First-principles data

dissociation of adsorbed CH3CCH into adsorbed CH2CCH and H on the Al/Sc-terminated Al3Sc(111) surface by harmonic transition-state theory on rev-vdW-DF2 (remark: this method missed its lab check on barriers) → log10 k_f(200 °C) in s⁻¹ 3.3, log10 k_f(300 °C) in s⁻¹ 4.9, log10 k_f(400 °C) in s⁻¹ 6.0, common logarithm of the rate constant of the back reaction in s⁻¹ per site, at 300 °C and unit coverages 6.9, reactive sticking coefficient at 300 °C (log10) 0.0
C2H5 adsorbed on Al-terminated γ-TiAl(110) by optB88-vdW//rev-vdW-DF2 (remark: the same calculation in rev-vdW-DF2 missed its lab check) → formation energy with CH4(g) and H2(g) as reference states 1.18 eV